{"formula": "vacuum-separated HfO₂ (110) slab containing 8 cation planes and constructed from the tetragonal structure (space group P42/nmc)", "case": "indexed on a 3.6 × 3.6 × 5.2 Å cell, bare", "xc": "r²SCAN+rVV10", "remark": "not checked against measurements; it may have no barrier to the lower form; only metastable", "effective CN in cation plane 7, counted from the surface of higher vacuum energy": 6.3, "effective CN in cation plane 8, counted from the surface of higher vacuum energy": 4.9}